Computed values

W self-diffusion along the Σ11 (113)[1-10] symmetric tilt grain boundary in bcc W | PBEsol (remark: the same calculation in r2SCAN missed its lab check) | formation energy of the W vacancy: 1.77 eV | formation energy of the W self-interstitial: 1.56 eV